Ta₃Hf on top of Al₂O₃; r2SCAN meta-GGA (remark: a learned potential made the glass; this method failed a lab check: effective work function on HfO₂); effective workfunction Φ_eff 3.697 eV
zircon-type TbVO₄(100)/trigonal HfS₂(0001) interface; r²SCAN+rVV10 with HSE06 band edges (remark: 4f levels left out); valence-band edge of TbVO₄ above that of HfS₂ -1.53 eV; conduction-band edge of TbVO₄ above that of HfS₂ 1.08 eV
AlP(001) with a PdCoO₂ overlayer; r2SCAN meta-GGA; interface energy -3.05 J/m^2
ilmenite-type CaSnO₃(101̄4)/cubic La₂O₃(110) interface; r²SCAN+rVV10 with HSE06 band edges; valence-band edge of CaSnO₃ above that of La₂O₃ -0.96 eV; conduction-band edge of CaSnO₃ above that of La₂O₃ -1.06 eV
D03 LaMg₃(100)/monoclinic La₂Si₂O₇(011); r²SCAN+rVV10 with HSE06 band edges (remark: this method failed a lab check: a barrier's change between two metals on one substrate); electron injection barrier 2.54 eV; hole injection barrier 4.41 eV
Ir(001)/thortveitite-type Sc₂Si₂O₇(110) interface; r²SCAN+rVV10 (remark: this method failed a lab check: a work of adhesion's change between two substrates); interfacial cleavage energy 1.24 J/m^2; effective work of adhesion min(W_sep, 2γ_metal) 1.24 J/m^2; angle of contact 131 deg
6H-SiC(0001̄) with a PdCu overlayer; r²SCAN with HSE06 band edges (remark: this method failed its lab check); electron injection barrier 1.82 eV; hole injection barrier 1.08 eV
bcc Li(110) deposited on orthorhombic GdAlO₃(100); r²SCAN+rVV10; minimum interfacial distance 1.84 Å; interface dipole 0.26 eV
cubic AlP(110)/cubic Ge(110) interface; r²SCAN+rVV10 with HSE06 band edges (remark: this method missed its lab check); conduction-band edge of AlP above that of Ge -0.37 eV
GaAs(001) with a CaSi overlayer; r²SCAN with HSE06 band edges (remark: this method failed a lab check: a barrier's change between two contacts on one III–V crystal; this method failed a lab check: a barrier's change between two nitrides or other such compounds on Si or Ge); electron injection barrier 0.30 eV; hole injection barrier 0.92 eV
I-42d ZnGeAs2(110) on I-42d ZnSnAs2(110); r²SCAN+rVV10 with dielectric-dependent hybrid r²SCAN band edges (remark: not checked against measurements); valence-band edge of ZnGeAs₂ above that of ZnSnAs₂ 0.00 eV; conduction-band edge of ZnGeAs₂ above that of ZnSnAs₂ 0.35 eV
α-Ti₃AlC₂(0001)/monoclinic ZrSe₃(001); r²SCAN+rVV10 with HSE06 band edges (remark: this method failed a lab check: a barrier's change between two metals on one substrate); electron injection barrier -0.01 eV; hole injection barrier 0.96 eV
F-terminated diamond(110) with an Al overlayer; r2SCAN meta-GGA; interface energy -3.66 J/m^2
AlGaSb₂(110) with a Ti₃Pt overlayer; r²SCAN with HSE06 band edges (remark: this method failed its lab check); electron injection barrier 0.43 eV; hole injection barrier 0.42 eV
Ge(001) with a ZrCu₅ overlayer; r2SCAN meta-GGA; interface energy 0.41 J/m^2
Im-3m Cr(100) on P-6m2 NbN(10-10); r²SCAN+rVV10; work of separation (WoS) 3.25 J/m^2; minimum interfacial distance 2.06 Å; work function difference (Cr minus NbN) -1.83 eV